| crystal | symmetry | case | theory | remark | result |
|---|---|---|---|---|---|
| HfZrO4 | P21, no. 4 | palladium atom occupying a zirconium lattice site, an ordered alloy, with the pure elements as reservoirs | r2SCAN with HSE06 band edges | not checked against measurements | defect formation energy at mid-gap 10.24 eV; energetically most favorable charge state, Fermi level halfway between VBM and CBM -2 e |
| HfSiO4 | I41/amd | P on Si's site next to Y on Hf's site, charge +1, spin 1/2, about Cs symmetry, nucleus: O with 1 Si at 1.60 Å and 2 Hf at 2.13 to 2.29 Å, 2.67 Å from the atom with the most spin, mean of 2 alike | r2SCAN on HSE06 geometries | in a test radical the isotropic part was over 25% off the all-electron value | isotropic hyperfine parameter a for ¹⁷O -5.52 MHz; axial component of the ¹⁷O hyperfine tensor, (A∥ − A_iso)/2 -9.92 MHz |
| Ge(001) 2×1 surface without co-adsorbates | - | reaction GeCl3* → GeCl2* + Cl* (decomposition of an adsorbed fragment; the group's Cl moves to a surface Ge atom that is two bonds from its site, and its Ge atom bonds to a surface Ge atom that is two bonds from its site) at the two atoms of one dimer (Ge-GeCl3 and Ge-Cl), 2.56 nm² cell | RPBE//r2SCAN+rVV10 | r2SCAN+rVV10 missed its lab check on barriers; a higher saddle may lie on the way; a state with two lone dangling bonds may have a lower, spin-polarized form; other bonds change too | activation energy E_a 0.74 eV; E_a,rev 0.60 eV |
| amorphous form of Ga2O3 | - | Ga atom (bonded to 5 O; 3.52 Å from the defect) at interstitial H (charge -1; as H on metal; nearest metals Ga at 1.6 Å, Ga at 2.5 Å, Ga at 3.0 Å, Ga at 3.2 Å and Ga at 3.3 Å) | DFT (r2SCAN) | not checked against measurements; a learned potential made the glass; usually not the lowest form at this charge; includes a lasting rearrangement of the glass; without the cell's charged background, about 0.2 eV higher per unit of positive charge; with the core hole its sign may differ | ΔE_B(Ga 1s, initial state) with respect to the pristine-film Ga average 0.03 eV; Ga 1s binding energy shift without final-state effects, relative to the same atom in the absence of the defect -0.18 eV |
| HfO2 | Pca21, no. 29 | lanthanum atom occupying a hafnium lattice site, charge 0, spin 1/2, about C1 symmetry, nucleus: Hf with 7 O at 2.04 to 2.25 Å, 3.13 Å from the atom with the most spin | DD-PBE0 on HSE06 geometries | a lower, rearranged state exists; the electron may be partly the host's own | N↑ − N↓ in the atom's Voronoi cell -0.005 electrons |
| alpha-Al2O3 | R-3c | Pb on Al's site, net spin 1 μB at charge 0 and 0 μB at charge -1 | DD-r2SCAN | such barriers missed their lab check, and real ones can be far lower | classical electron-capture energy barrier from the crossing of the configuration-coordinate curves, initial charge 0 1.82 eV; Marcus barrier for conduction-band electron capture by the 0 charge state 2.04 eV |
| aqueous oxidation of the Si-Si bond of SiF3-SiH2BH3⁻ (a cluster model of boron-doped silicon) by peracetic acid | - | 3 further explicit waters, etchant at 1 mol/L, multistep oxidation | r2SCAN-D4/SMD//B3LYP-D4 | this method missed its lab check; the change with temperature is unreliable | log10(k_Eyring/s⁻¹) per bond at 80 °C with 1 mol/L etchant 6.0 |
| amorphous SiO2 capacitor with W(110) electrodes and 1.8 excess O atoms per nm² | - | O atom (bonded to 2 Si at 1.63 Å and 1 La at 2.71 Å; bonded to the added La; 4.5 Å into the amorphous SiO2 from the electrode's outer plane) at La on Si's site (3.0 Å into the amorphous SiO2 from the electrode's outer plane) in a stack | r2SCAN ΔSCF | atoms' shifts narrowly missed their lab check; one small model of the interface; the stack has a lower, rebuilt form; includes a wider rearrangement of the stack; atoms move off their sites | O 1s chemical shift relative to the same atom in the absence of the defect 0.77 eV |
| elementary step NH3(ads) + Br(ads) → NH2(ads) + HBr(ads) on C54-TiSi2(131) (Si/Ti termination, axes a < b < c) | - | - | r2SCAN+rVV10//rev-vdW-DF2 | the same calculation in rev-vdW-DF2 missed its lab check | activation energy E_a (reference: reactants adsorbed separately) 2.26 eV |
| TaP | I41md | free-standing 1.14 nm thick (001) film, 8 atomic layers, unlike faces with the top one Ta-terminated, with 9 F atoms/nm² adsorbed in an ordered layer on the top face, 300 K, current along the less conductive in-plane <100> axis | RPBE on rescaled r2SCAN geometries | not checked against measurements | width-normalized ballistic conductance at ΔE_F = -0.2 eV 4.69 G₀/nm; width-normalized ballistic conductance at ΔE_F = -0.1 eV 4.09 G₀/nm; width-normalized ballistic conductance at ΔE_F = +0.1 eV 2.37 G₀/nm; width-normalized ballistic conductance at ΔE_F = +0.2 eV 1.62 G₀/nm |
| zinc-blende InP | F-43m | K on In's site, charge -2, K relaxed off the site, no free-carrier scattering, 1e20 defects/cm³, 300 K, relaxation-time approximation | r2SCAN + T-matrix and Boltzmann transport | this method missed its lab check on dopants that give free carriers; the defect's scattering is probably a little low | phonon frequency at 50% thermal conductivity accumulation 0.76 THz; phonon mean free path (MFP) at which cumulative κ reaches 50% of the total 600 nm |
| the reaction TaF5* → TaF4* + F* on Si-terminated TaSi2(10-12) precovered with 7.9 Cl per nm² | - | 1.53 nm² cell | optB88-vdW//rev-vdW-DF2 | the same calculation in rev-vdW-DF2 missed its lab check on clean surfaces' barriers; the surface itself rearranges; counts from the reactant's rearranged layer; the top may be too high, as its layer is in a higher form than the reactant's; may include a further rebuilding of the surface; it binds differently on the clean surface | transition-state destabilisation relative to the clean surface, both energies referenced to the gas (positive = less stable) 1.56 eV |
| amorphous SiO2 with 4.1 OH/nm² | - | band of the O-H stretch of hydrogen-bonded OH bonded to Si (the highest in wavenumber of 3 such; one mode per cell) at the reacting site before the step O-H* + (O)2Hf(NEtMe)2* → (O)3Hf(NEtMe)* + HNEtMe (earlier: Hf(NEtMe)4 binds at O-H and loses NEtMe as HNEtMe, then the grafted group loses NEtMe as HNEtMe to another O-H), 1.5 nm² cell | r2SCAN+rVV10 | such values missed their lab check in r2SCAN+rVV10; one small patch, and a learned potential made the glass | ν̃_harm 3639 cm^-1; harmonic band position after H → D exchange 2654 cm^-1 |
| Si:S (Fd-3m, 3.12 at.% substitutional, N_S = 1.5×10²¹ cm⁻³) | - | periodic array of neutral dopants, at the undoped r2SCAN lattice, no spin-orbit coupling | DFT (r2SCAN) | not checked against measurements; its carriers are neither clearly free nor bound; the conduction band edge is ill-defined | doping-induced energy shift of the bottom level of the split CB edge manifold -0.325 eV; spectral weight of the lowest level of the split conduction band edge 62 %; shift with doping of the next-to-lowest level of the split conduction band minimum (CBM) 0.244 eV; Bloch spectral weight of the next-to-lowest level of the split CB edge 31 % |
| magnesium in place of an tantalum atom in amorphous Ta75Si25 | - | mean over sites | DFT (r2SCAN) | a learned potential made the glass | Bader charge of Mg 1.55 e; volume enclosed by the zero-flux surfaces around Mg 5.1 Å³; magnetic moment of Mg 0 μB; nearest-neighbour distance from Mg 2.52 Å |
| [GeCl(OH)(H2O)]⁰(aq) | - | trigonal pyramidal, singlet | B3LYP-D4/C-PCM with 12 explicit outer waters | - | ⟨d(Ge–Cl)⟩ 2.354 Å; average germanium–hydroxide bond distance 1.878 Å; average Ge–O distance to the coordinated water molecules 2.104 Å; number of H-bonds donated by the solute to the outer waters 3; number of HOH···solute hydrogen bonds from the outer waters 3 |
| amorphous oxide of Ga and Zn in the atomic ratio 1:5 | - | Zn atom (bonded to 3 O and 1 H; to 4 O without the defect; 1.75 Å from the defect) at an O vacancy holding one H (charge +1; as H on metal; the missing O was bonded to 5 Zn; nearest metals Zn at 2.1 Å, Zn at 2.1 Å, Zn at 2.4 Å, Zn at 2.4 Å and Zn at 2.8 Å) | HSE06 on r2SCAN geometries | such values missed their lab check; a learned potential made the glass | ⁶⁷Zn quadrupole coupling constant (C_Q) 17.1 MHz |
| aqueous cleavage of the B-N bond of B(NH2)(OH)-NHB(NH2)2 (a cluster model of boron nitride) by water, assisted by H3PO4 | - | 3 further explicit waters, etchant at 1 mol/L, associative path | r2SCAN-D4/SMD//B3LYP-D4 | this method missed its lab check; the change with temperature is unreliable; probably overstates the barrier, as another protonated group would leave first | log10(k_Eyring/s⁻¹) per bond at 80 °C with 1 mol/L etchant 8.0; log10(k_Eyring/s⁻¹) per bond at 160 °C with 1 mol/L etchant 6.8 |
| Ti2CN | I41/amd, no. 141 | interstitial oxygen atom, most stable site, O takes a site of N and pushes that atom out, O next to 6 Ti and 1 C, one N atom moved from its own site to a site of C, host C displaced off the lattice sites | DFT (r2SCAN) | rough, from a coarse k-mesh | defect relaxation volume 8.2 Å³ |
| amorphous oxide of In and Zn in the atomic ratio 2:1 | - | O atom (bonded to 4 In; 3.41 Å from the defect) at an O vacancy with one H 4.4 Å away (charge -1; as H on metal; the missing O was bonded to 2 In and 2 Zn; the metals nearest to the vacant site are In at 1.8 Å, In at 2.0 Å, Zn at 2.2 Å, Zn at 3.2 Å and In at 3.5 Å) | HSE06 on r2SCAN geometries | such values missed their lab check; a learned potential made the glass; the structure isn't a minimum in HSE06; it may ionize in a larger cell; metals trap two of the electrons, and in HSE06 such forms are almost never as stable as charge +1; the sign means little, as η is near 1 | C_Q (e²qQ/h) of ¹⁷O -1.77 MHz |
| splitting of VO(OH)2-OVO(OH)2 (V2O5 model cluster) at the V–O bond by H2O2 (its O–O bond remaining unbroken) under aqueous conditions | - | 3 further explicit waters, etchant at 1 mol/L, a path on which the metal first binds the new group | ωB97M-V/SMD//B3LYP-D4 | this method missed its lab check; includes the metal's uptake of water; the metal may hold too few waters; forms with a further bridge, which can be much lower, were left out | relative Gibbs energy of IM3 (bond unbroken, new non-aqua ligand on the metal center, separated reactants = 0, 25 °C) -5.5 kJ/mol; fourth transition-state free energy with respect to infinitely separated reactants (vanadium–oxygen bond cleavage, 25 °C) 32.7 kJ/mol; G(product complex) − G(separated reactants) at 25 °C 17.1 kJ/mol |
| wurtzite GaN with Zn on 37.5% of the cation sites and W on 12.5% of the cation sites | - | stress-free, one quasi-random Ga24Zn18W6N48 cell | r2SCAN+rVV10 | - | density 6.712 g/cm³ |
| GaN | - | defect pair of a scandium atom occupying a gallium lattice site and a cadmium atom occupying a gallium lattice site, charge 0, spin 1/2, about Cs symmetry, nucleus: Cd with 4 N at 2.14 to 2.28 Å, part of the defect, 2.28 Å from the atom with the most spin | PBEsol on HSE06 geometries | - | N↑ − N↓ in the atom's Voronoi cell 0.036 electrons |
| bare monoclinic-phase ZrO2 (-111) substrate | - | C atom (bonded to 3 H and C; one of 4 alike) of intact adsorbed SiH3(NiPr2), coverage 0.75 per nm² | r2SCAN ΔSCF on r2SCAN+rVV10 geometries | not checked against measurements | C 1s core-electron binding energy shift (ΔCEBE) relative to C bound to 3 H and C in an isolated SiH3(NiPr2) molecule -0.81 eV; C 1s chemical shift in the initial-state approximation, referenced to carbon bonded to 3 H and one C in the free SiH3(NiPr2) molecule 0.15 eV; final-state contribution to the C 1s core-level shift relative to C bonded to 3 H and C in gas-phase SiH3(NiPr2) -0.96 eV |